Crystal & Symmetry & Case & Method & Remark & Result \\
\hline
BaCa2Hg4 & Immm & - & DFT-HSE06 & - & average DOS within approximately ±0.2 eV of the Fermi level 0.655 states/eV per atom \\
Mo7Ru & Im-3m & on the lattice of V7Ru & DFT-PBEsol & - & average DOS within approximately ±0.2 eV of the Fermi level 0.894 states/eV per atom; polycrystalline shear modulus in the Voigt-Reuss-Hill approximation 176.2 GPa; Young's modulus (Voigt–Reuss–Hill average) 475.1 GPa; single-crystal elastic constant C11 744.4 GPa; single-crystal elastic constant C12 411.7 GPa; single-crystal elastic constant C44 183.0 GPa \\
In4BP2As3 & R3m & - & DFT-r2SCAN & - & average DOS within approximately ±0.2 eV of the Fermi level 0.033 states/eV per atom \\
LaNiO2 & P4/mmm & - & OFR2 & - & average DOS within approximately ±0.2 eV of the Fermi level 0.245 states/eV per atom; mean Fermi velocity ⟨v_F⟩ 4.156 10⁵ m/s; electron spin polarization in an energy window around E_F -14.16 %; maximum atom-resolved spin moment 0.681 μ_B \\
Sr2AuAl & R3m & on the lattice of Sr2RhAl & DFT-PBEsol & - & average DOS within approximately ±0.2 eV of the Fermi level 1.050 states/eV per atom; mean Fermi velocity ⟨v_F⟩ 3.215 10⁵ m/s \\
Rh5Cu4 & I4/mmm & on the lattice of Rh5Pt4 & DFT-PBEsol & - & average DOS within approximately ±0.2 eV of the Fermi level 1.593 states/eV per atom; electron spin polarization in an energy window around E_F -3.40 %; maximum atom-resolved spin moment 0.616 μ_B \\
Sr5Pt4 & C2/m & on the lattice of Ca5Pt4 & MGGAC & doubtful & average DOS within approximately ±0.2 eV of the Fermi level 0.255 states/eV per atom \\
Nb2GeSe2 & R-3m & -2.4% uniaxial strain along [1-100] & OFR2 & doubtful: the average over energy may be far from the value at the Fermi level itself, and can even change the other way & average DOS within approximately ±0.2 eV of the Fermi level 0.533 states/eV per atom \\
Ag4CuIn3 & P3m1 & +1.6% biaxial strain in the (11-20) plane & optB88-vdW & - & average DOS within approximately ±0.2 eV of the Fermi level 0.292 states/eV per atom \\
CaAg & Pm-3m & - & HSE12s+SOC & - & average DOS within approximately ±0.2 eV of the Fermi level 0.650 states/eV per atom; mean Fermi velocity ⟨v_F⟩ 6.827 10⁵ m/s; polycrystalline shear modulus in the Voigt-Reuss-Hill approximation 15.14 GPa; Young's modulus (Voigt–Reuss–Hill average) 39.37 GPa; single-crystal elastic constant C11 50.04 GPa; single-crystal elastic constant C12 24.17 GPa \\
WRu4 & I4/m & - & DFT (LDA) & - & average DOS within approximately ±0.2 eV of the Fermi level 1.024 states/eV per atom \\
CeAu2Ga2 & I4/mmm & - & PBEsol+SOC & - & average DOS within approximately ±0.2 eV of the Fermi level 1.762 states/eV per atom; maximum atom-resolved spin moment 0.648 μ_B; magnitude of the largest atomic orbital magnetic moment 0.729 μ_B \\
PtPd2NiGe4 & Pm & - & HSE12s & - & average DOS within approximately ±0.2 eV of the Fermi level 0.223 states/eV per atom \\
MnBi2O6 & P-31m & - & N12 & not the ground state & average DOS within approximately ±0.2 eV of the Fermi level 0.385 states/eV per atom; electron spin polarization in an energy window around E_F 1.57 %; maximum atom-resolved spin moment 2.479 μ_B \\
hexagonal tungsten monocarbide & - & +1.5% biaxial strain in the (11-20) plane & DFT-HSE06 & - & average DOS within approximately ±0.2 eV of the Fermi level 0.083 states/eV per atom; energy relative to the unstrained structure 13.87 meV/atom; average of the two in-plane principal stresses (tension taken as positive) 14.27 GPa \\
WAsBi & I4/mmm & - & rev-vdW-DF2 & - & average DOS within approximately ±0.2 eV of the Fermi level 0.728 states/eV per atom \\
Hf2Nb2CN & P3m1 & - & DFT-PBEsol & - & average DOS within approximately ±0.2 eV of the Fermi level 0.663 states/eV per atom \\
Pt5Cu & P-62m & +1.8% shear strain between [0001] and [1-100] & HSEsol & - & average DOS within approximately ±0.2 eV of the Fermi level 1.170 states/eV per atom; energy relative to the unstrained structure 0.598 meV/atom; shear component of the stress tensor 0.679 GPa \\
IrNiFe2Ag3 & Cm & - & HSE12 & - & average DOS within approximately ±0.2 eV of the Fermi level 0.258 states/eV per atom; electron spin polarization in an energy window around E_F -19.15 %; maximum atom-resolved spin moment 3.569 μ_B \\
FeAg8 & I4/mmm & - & DFT (LDA) & - & average DOS within approximately ±0.2 eV of the Fermi level 0.760 states/eV per atom; electron spin polarization in an energy window around E_F -66.95 %; maximum atom-resolved spin moment 2.817 μ_B \\
TiCoPtZn & F-43m & on the lattice of TiCoNiZn & LDA (VWN) & - & average DOS within approximately ±0.2 eV of the Fermi level 0.715 states/eV per atom; mean Fermi velocity ⟨v_F⟩ 2.900 10⁵ m/s; electron spin polarization in an energy window around E_F 2.22 %; maximum atom-resolved spin moment 0.431 μ_B \\
K2TiN2 & P-3m1 & - & rev-vdW-DF2 & - & average DOS within approximately ±0.2 eV of the Fermi level 0.457 states/eV per atom \\
FeMnSe3 & Cmc2_1 & - & DFT-r2SCAN & - & average DOS within approximately ±0.2 eV of the Fermi level 0.480 states/eV per atom; electron spin polarization in an energy window around E_F 8.01 %; maximum atom-resolved spin moment 3.289 μ_B \\
EuGe2-type barium silicide & - & -1% uniaxial strain along [1-100] & DFT-r2SCAN & - & average DOS within approximately ±0.2 eV of the Fermi level 0.282 states/eV per atom; mean Fermi velocity ⟨v_F⟩ 5.760 10⁵ m/s; energy relative to the unstrained structure 0.712 meV/atom; uniaxial tensile stress (negative in compression) -0.928 GPa \\